Simulation summary

Compound  Space group  System  Theory  Remark  avg. 1NN radial relaxation around the defect (+ outward, − inward) [angstrom]  max. displacement of host atoms [angstrom]
tetragonal Ge3Ir4La2Nb  P-4m2  neutral La vacancy, 30-site supercell  DFT (r2SCAN)  -  -0.019  0.093
hexagonal AsHfPZr  P-6m2  neutral antisite Hf on the Zr sublattice, 32-site supercell  DFT (r2SCAN)  -  -0.017  0.019
cubic AlCaF6  Fm-3m  neutral antisite Ca on the Al sublattice, 32-site supercell  DFT (r2SCAN)  -  0.242  0.242
Au2Cu4Sn5Bi  P3m1  neutral Au vacancy (site 1 of 2), 36-atom cell  DFT (r2SCAN)  -  -0.113  0.129
cubic NbVW2  F-43m  neutral vanadium vacancy, 32-site supercell  DFT (r2SCAN)  -  -0.051  0.092
hexagonal BCaNi3Pd  P6/mmm  neutral Pd vacancy, 36-site supercell  DFT (r2SCAN)  -  -0.021  0.205
tetragonal AuGe5Y8  I-4  neutral Y vacancy (next to 3 Ge), 28-site supercell  DFT (r2SCAN)  -  0.141  0.474
monoclinic Al3GaIn3P7  Cm  neutral In vacancy (site 3 of 3), 42-site supercell  DFT (r2SCAN)  -  -0.323  0.328
Hf2Ta3VC6  P3m1  neutral Ta vacancy (site 2 of 3), 48-atom cell  DFT (r2SCAN)  -  0.060  0.087
orthorhombic AlAs2Ga3Sb2  Cmm2  neutral As vacancy, 32-site supercell  DFT (r2SCAN)  -  -0.177  0.674
trigonal Ga2LaMgNi2  P-3m1  neutral Mg vacancy, 24-site supercell  DFT (r2SCAN)  -  -0.040  0.058
hexagonal AlCrN2Ti4  P-6m2  neutral antisite Cr on the Al sublattice, 32-site supercell  DFT (PBEsol)  -  -0.001  0.009
monoclinic Al3PSb2  Pm  neutral Sb vacancy (site 1 of 4), 48-site supercell  DFT (r2SCAN)  -  -0.408  0.593
orthorhombic Al6As3GaP4  Imm2  neutral antisite As on the P sublattice (site 2 of 2), 28-site supercell  DFT (r2SCAN)  -  0.057  0.067
tetragonal GaGe3Ir4Y2  P-4m2  neutral Ge vacancy (4-fold site), 30-site supercell  DFT (r2SCAN)  -  -0.638  0.658
rhombohedral O3TiV  R32  neutral O vacancy (site 1 of 2), 40-site supercell  DFT (r2SCAN)  not the ground state  0.011  0.106